Crystal, Space group, Functional, Remark, ΔE_mix vs. Immm Li₂InCl₃ and Immm Ag₂InCl₃ [meV atom⁻¹]
orthorhombic LiAgInCl₃, Imm2, HSEsol, doubtful: it includes the strain energy of another functional's geometry, 3.465